Computed values

When CrSi (chromium monosilicide) [P213, no. 198] is calculated with r²SCANh (remark: the magnetic order is undecided), the largest local moment is 2.76 Bohr magnetons, the μ_0M_s is 0.25 T and the energy change from FM to the most stable non-FM ordering is -31 meV per magnetic atom.
When Lu15Bi16ReO48 [P1] is calculated with DFT-r2SCAN (remark: the magnetic order is undecided), the largest local moment is 1.39 Bohr magnetons, the μ_0M_s is 0.02 T and the energy change from FM to the most stable non-FM ordering is 0.0 meV per magnetic atom.
When Sb4P3O16Se [Cm, no. 8] is calculated with vdW-DF-cx (remark: the magnetic order is undecided), the largest local moment is 0.35 Bohr magnetons and the μ_0M_s is 0.03 T.
When D019 WCo3 [P63/mmc, no. 194] is calculated with DFT-r2SCAN, the largest local moment is 1.13 Bohr magnetons, the μ_0M_s is 0.00 T, the abs((N_↑ − N_↓)/(N_↑ + N_↓)) at EF is 0.00 % and the energy change from FM to the most stable non-FM ordering is -24 meV per magnetic atom.